Computed values

We ran GGA-PBEsol on a neutral Cd vacancy (site 3 of 4) in Cd4Hg3Se3Te4 in Cm (42-atom cell, from the pure elements) (remark: doubtful: it relaxed to a cell whose proportions differ from the given one's by over 8%) and found that its energy of formation is 2.77 eV.

When neutral O in an interstitial position in intermetallic Fe2Pd3Ni3 in #47 (relative to the pure elements, supercell of 32 atoms) is calculated with r²SCAN, the energy of formation is -0.11 eV.

We ran HSE on a neutral Te vacancy (site 2 of 4) in Pb2SnSeTe2 in #1 (relative to the pure elements, supercell of 24 atoms) (remark: doubtful: it includes the strain energy of another functional's geometry) and found that its energy of formation is 2.05 eV.

When a neutral Zr-on-Mg antisite (14-fold site) in Mg3ZrCu4 in R-3m (32-atom cell, from the pure elements) is calculated with mBEEF (remark: doubtful: it includes the strain energy of another functional's geometry), the energy of formation is 0.23 eV.

We ran SOGGA11 on a neutral Ga vacancy (site 2 of 3) in InGa3AsSb3 in #25 (relative to the pure elements, supercell of 32 atoms) (remark: doubtful: it includes the strain energy of another functional's geometry) and found that its energy of formation is 1.36 eV.

When a neutral La vacancy in LaY2AlC in P4/mmm (40-atom cell, from the pure elements) is calculated with HSE (remark: doubtful: it includes the strain energy of another functional's geometry), the energy of formation is 3.94 eV.

We ran PET-MAD-S 1.6 (machine-learned potential) on a neutral Nb vacancy in YNbNi2Sn2 in R3m (24-atom cell, from the pure elements) and found that its energy of formation is 2.71 eV.

When a neutral Sb vacancy (site 4 of 4) in gallium aluminum antimonide (Ga2Al5Sb7) in #119 (relative to the pure elements, supercell of 28 atoms) is calculated with GGA-PBEsol, the energy of formation is 2.87 eV.

We ran HSE on a neutral Te-on-Bi antisite (next to 2 Se and 4 Te) in a sheet of Bi2Sb4SeTe8 (30-atom cell, from the pure elements) (remark: doubtful: it includes the strain energy of another functional's geometry) and found that its energy of formation is 1.51 eV.

We ran SOGGA11 on a neutral Si vacancy (site 5 of 5) in Ge6Si5C3 in #8 (relative to the pure elements, supercell of 28 atoms) (remark: doubtful: it includes the strain energy of another functional's geometry) and found that its energy of formation is 1.42 eV.

We ran r2SCAN+D4 on a neutral N vacancy (site 1 of 4) in InB3N4 in P3m1 (32-atom cell, from the pure elements) and found that its energy of formation is -1.65 eV.

When a neutral As-on-Sb antisite (site 1 of 3) in In3AlAsSb3 in P3m1 (32-atom cell, from the pure elements) is calculated with r2SCAN+SOC (remark: doubtful: it includes the strain energy of another functional's geometry), the energy of formation is -0.31 eV.

When a neutral S vacancy (site 4 of 4) in Sn4S4Se3Te in #6 (relative to the pure elements, supercell of 24 atoms) is calculated with HSE06+D3(BJ) (remark: doubtful: it includes the strain energy of another functional's geometry), the energy of formation is 2.04 eV.

We ran HSE on neutral Ar in an interstitial position in zirconium tungsten nitride (Zr3WN6) in #36 (relative to the pure elements, supercell of 40 atoms) (remark: doubtful: it includes the strain energy of another functional's geometry) and found that its energy of formation is 8.24 eV.

When a neutral Se interstitial in In4Ga4SSe7 in P1 (32-atom cell, from the pure elements) is calculated with DFT-LDA (remark: doubtful: it includes the strain energy of another functional's geometry), the energy of formation is 0.36 eV.

We ran GGA-PBEsol on a neutral H interstitial in YRhGe in Pnma (24-atom cell, from the pure elements) and found that its energy of formation is -0.26 eV.